Simulation summary

Within transition-state theory with Eckart tunneling on ωB97M-V//ωB97X-D3(BJ), the silylation channel of the gas-phase VCl4 + SiHCl3 reaction leading to V(SiCl3)Cl3 + HCl (remark: not checked against measurements; spin-contaminated) is found to have a log₁₀ reaction probability per collision (100 °C, high-pressure limit) of -29.3, a log₁₀ reaction probability per collision (200 °C, high-pressure limit) of -24.1, a log₁₀ reaction probability per collision (300 °C, high-pressure limit) of -20.7 and a log₁₀ reaction probability per collision (400 °C, high-pressure limit) of -18.3.

Within HSE06, Ge_Y–H_i in cubic Y2O3 (ground-state configuration in each charge state) (remark: the pair may not be bound; its two charges lie on unlike sites or axes; not checked against measurements) is found to have a (0/-2) charge transition level above the VBM at -1.5% hydrostatic volume change of 4.150 eV, a (0/-2) charge transition level above the VBM at +1.5% hydrostatic volume change of 4.104 eV, a charge transition level ε(0/-2) relative to the VBM at -2% biaxial strain in the (001) plane, most favorable defect orientation of 4.172 eV, a charge transition level ε(0/-2) relative to the VBM at +2% biaxial strain in the (001) plane, most favorable defect orientation of 4.048 eV, an ε(0/-2) − E_VBM for the lowest-energy orientation under [110] uniaxial stress at -1% strain of 4.121 eV and an ε(0/-2) − E_VBM for the lowest-energy orientation under [110] uniaxial stress at +1% strain of 4.104 eV.

Y_Al–N_i in wurtzite AlN (space group P63mc) (charge -3, atom: Y with 5 N at 2.13 to 2.40 Å, part of the defect) was studied in r²SCAN ΔSCF (remark: such values missed their lab check, which had only other elements), where its Y 3d core-level binding energy shift relative to substitutional Y on the Al site in charge state 0 equals -1.86 eV, its initial-state Y 3d binding-energy shift with respect to the Y_Al defect with charge 0 equals -1.70 eV and its core-hole screening contribution to the Y 3d binding-energy shift with respect to substitutional Y_Al with charge 0 equals -0.16 eV.

Within r²SCAN+rVV10//rev-vdW-DF2, the reaction CH3OH* → CH3O* + H* on Mo(321) precovered with 2.7 CH2CHCH2 per nm² (1.11 nm² cell) (remark: not checked against measurements; the layer rearranges into a higher form than its reference, and a lower one may exist) is found to have a reaction energy for separately adsorbed reactants and products of -1.81 eV.

Within r2SCAN, a pair of substitutional manganese (replacing copper) and interstitial nitrogen atoms in tetragonal Al2Cu (space group I4/mcm) (θ phase, supercell of 96 sites, pair separation 2.98 Å, 2 common host neighbours, N coordinated by 4 Al) is found to have a minimum N-Al distance of 1.90 Å.

Within r2SCAN, Re on Al's site in InAlP2 (space group P-4m2) is found to have a QTAIM charge of the Re atom with the defect in the +2 charge state of 0.73 e, a QTAIM charge of the Re atom with the defect in the +1 charge state of 0.66 e, a QTAIM charge of the Re atom with the defect in the 0 charge state of 0.57 e and a QTAIM charge of the Re atom with the defect in the -1 charge state of 0.47 e.

the gas-phase protolysis Ti(CH3CH(CH3)O)4 + N2H4 → Ti(CH3CH(CH3)O)3(NH2NH) + CH3CH(CH3)OH was studied in ωB97X-D3(BJ), where its S(products) − S(reactants) at 298 K and 1 bar equals 10.7 J/(mol K) and its zero-point energy correction to the reaction enthalpy equals -1.7 kJ mol⁻¹.

Within r2SCAN, Mn substitution for Mo at the (103)[010] symmetric tilt GB in C11b-type MoSi2 (Mo-site substitution at the site of greatest compression, GB area per solute 0.99 nm²) (remark: not checked against measurements) is found to have an energy of the segregated solute minus that of the solute on a substitutional site in bulk MoSi2 of -0.19 eV.

a bilayer of α-In2Se3-type In2Te3 (fourfold side up) on α-In2Se3-type In2Te3 (fourfold side down) sliding from AbBcA BaCcB to AbBcA CbAaC stacking (stacking listed bottom to top, anions in uppercase) was studied in LDA (remark: not checked against measurements; a layer's own planes slip at some shifts, so it may keep its form only by symmetry; the LDA lacks long-range dispersion), where its interlayer cohesive energy equals 14.41 meV/Å².

Within optB88-vdW on rev-vdW-DF2 geometries, an ordered monolayer of the phosphonic acid C18H39O3P (R-PO(OH)2 → RPO3* + H2, R = octadecyl) on clean platinum (111) surface (molecular coverage 5 nm⁻², 1 per periodic cell) (remark: this kind of calculation missed its lab check; such changes were mostly too negative; noisy by about 0.05 eV) is found to have a work function shift ΔΦ on coating of -1.68 eV.

the reaction Al(C2H5)3* → Al(C2H5)2* + C2H5* on Al/Sc-terminated Al3Sc(111) precovered with 2.5 (MeCp) per nm² (slab cell with a surface area of 2.03 nm²) was studied in r²SCAN+rVV10//rev-vdW-DF2 (remark: the same calculation in rev-vdW-DF2 missed its lab check on clean surfaces' barriers; the surface itself rearranges; the layer rearranges into a higher form than its reference, and a lower one may exist; may include a further rebuilding of the surface), where its barrier height from the adsorbed reactant to the transition state equals 1.00 eV.

An In atom (bonded to 5 O; 2.91 Å from the defect) at an O vacancy (charge 0; the missing O was bonded to 1 In and 3 Zn; nearest metals In at 1.9 Å, Zn at 2.0 Å, Zn at 2.3 Å, Zn at 2.4 Å and In at 2.9 Å) in amorphous In-Zn oxide (In:Zn = 1:1) was studied in HSE06 on r²SCAN geometries (remark: such values missed their lab check, which had only other elements; a learned potential made the glass; it may ionize in a larger cell), where its ¹¹⁵In nuclear quadrupole coupling constant (C_Q) equals 310 MHz.